First-principles data

Crystal; Space group; Method; ΔHf [eV/atom]
Mg4GeSe5; I4/m, tetragonal; LDA; -1.07